[HSE06] beta-Ga2Se3 (space group Cc), Se-on-Ga antisite, Wyckoff position 4a (0.03, 0.25, 0.5) (remark: further charges may be stable): transition level above valence band (+3/+1) = 0.37 eV, transition level below conduction band (+3/+1) = 1.74 eV, transition level above valence band (+1/0) = 0.49 eV, transition level below conduction band (+1/0) = 1.62 eV, transition level above valence band (0/-1) = 0.65 eV, transition level below conduction band (0/-1) = 1.46 eV
[r2SCAN with HSE06 band edges] triclinic Ti2O9P2 (space group P-1), Ti-site Si, on the 2i (0.14, 0.38, 0.31) site: transition level above valence band (+1/0) = 1.20 eV, transition level below conduction band (+1/0) = 3.60 eV
[PBE0] monoclinic ZnGaInO4 (space group P2/m), F at an interstitial site adjacent to In-site Sn, ordered alloy (remark: Sn_In–F_i(+1) is lower with its parts further apart; the host may rearrange around Sn_In–F_i(+1); Sn_In–F_i can rearrange into a lower defect; F_i can rearrange into a lower defect): binding energy (positive if they attract) (Sn_In(+1) + F_i(0) → Sn_In–F_i(+1)) = -0.22 eV
[r2SCAN] (001) tetragonal SnCd2GeP4 surface (space group I-4), terminated by a half-occupied layer of P over CdSn, from the bulk band edges: ionization energy = 5.38 eV